rev-vdW-DF2 gives Ge2SSe (Pmn21) a bulk elastic modulus of 29 GPa.
EAM (force field) predicts that Fe<sub>2</sub>Co<sub>3</sub>Cu<sub>3</sub> (P-4m2, no. 115) has a bulk elastic modulus of 129 GPa.